DFT results

MgScCu intermetallic in Cmcm, at the lattice parameters of MgScPt
functional: HSE06 hybrid DFT
theoretical band gap: 0.00 eV

mercurous fluoride in I4/mmm, at p = 8 GPa
functional: LDA+SOC
lowest optical phonon at the zone centre (negative if imaginary): 44.43 cm⁻¹

NiAl2 intermetallic in Fm-3m
functional: EAM (force field)
volume: 17.0 Å³/atom

BaSrCa2P2O in I4mm
functional: DFT (PBEsol)
energy of formation: -1.73 eV/atom

cadmium mercury zinc sulfide CdHg2ZnS4 in Amm2
functional: MACE-MPA-0 (machine-learned potential)
bulk modulus: 52 GPa

cobalt rhodium oxide Co3RhO8 in R-3m
functional: r2SCAN meta-GGA
remark: doubtful: it includes the strain energy of another functional's geometry
energy of formation: -0.91 eV/atom

Hf2Pd3Ag intermetallic in P4mm
functional: PBEsol+SOC
theoretical band gap: 0.00 eV

Hf2MnAu intermetallic in P4/mmm
functional: r2SCAN meta-GGA
remark: doubtful
lattice constant c: 6.749 Å

NiZnAl intermetallic in Pmmm
functional: DFT (PBEsol)
lowest optical phonon at the zone centre (negative if imaginary): 120.3 cm⁻¹

La2CdCuSi2 in P-6m2
functional: r2SCAN meta-GGA
density: 6.035 g/cm³
mean distance to the nearest neighbour: 2.742 Å
lattice constant a: 4.342 Å
lattice constant c: 8.593 Å
mean distance from the Cd site to its 3 nearest neighbours: 2.507 Å

lanthanum indium telluride LaInTe2 in R3m, [11-20] axis strained uniaxially by +1%
functional: rSCAN
theoretical band gap: 0.84 eV

Ga3Al2As4Sb in Imm2
functional: PET-OMat-S (machine-learned potential)
shear modulus (Hill average): 35.95 GPa
Young's modulus (Hill average): 89.49 GPa
Poisson's ratio (Hill average): 0.245
Vickers hardness (empirical estimate): 5.429 GPa
longitudinal speed of sound in a polycrystal: 4.830 km/s
transverse speed of sound in a polycrystal: 2.809 km/s

ZrCuSiAs-type LaZnAsO in P4/nmm
functional: r2SCAN meta-GGA
energy of formation: -2.09 eV/atom

yttrium scandium indium nitride YSc2InN4 in Pmm2
functional: revTPSS
theoretical smallest direct gap: 0.741 eV

Rb2ZrF4Cl2 in C2/m
functional: r2SCAN meta-GGA
energy of formation: -3.21 eV/atom

NaBaSF in P4/nmm, [001] axis strained uniaxially by +1.2%
functional: HSE06+BSE
refractive index at 589 nm with excitons: 2.117